First-principles data

Task: estimate the PBEsol result for monoclinic Pt2Ni2GeSi3 (Pm).
Answer: atomic volume 14 Å3/atom